WC run on Hf₂CN [P3̄m1, trigonal], (101̄0) surface plane, 10.9 Å slab finished: calculated band gap = 0.0 eV
PBE+D4 run on ordered Ga₀.₈Al₀.₂As [I4̄, tetragonal], (100) surface plane, 13.5 Å slab finished: conduction band minimum below the vacuum level = 4.1 eV
GGA-PBEsol run on caesium oxide [Pnnm, orthorhombic], (001) surface plane, 8.4 Å slab finished: conduction band minimum below the vacuum level = 1.3 eV; vs measured: Cs2O (phase not stated): electron affinity 0.6 eV (approximate, layer in S-1 photocathode)
RPBE run on Ba₂Zr₇O₁₆ [R3̄, rhombohedral] finished: formation energy per atom = -3.3 eV per atom
r²SCAN run on SnSiO4 [Cmmm], (010) surface, 12.9 Å film finished: average distance from each atom to its closest neighbor = 1.844 angstrom, height difference between the highest and lowest nuclei in the film = 12.10 angstrom, shortest interatomic distance = 1.740 angstrom
TPSS run on AlB2-type yttrium diboride [P6/mmm, hexagonal], neutral Y vacancy, supercell of 24 atoms finished: density of electronic states g(E) within roughly 0.4 eV on either side of the Fermi level = 0.314 states/eV per atom
vdW-DF-cx run on LiCu3O2 [R-3m], neutral O interstitial, 24-atom cell, from the pure elements finished: E_f = -0.5 eV
GGA-PBEsol run on Al3GaP4 [P-43m] finished: max. Γ phonon freq. (computed cell) = 434.3 cm^-1, mixing enthalpy with respect to F4̄3m AlP and F4̄3m GaP = 1.887 meV atom⁻¹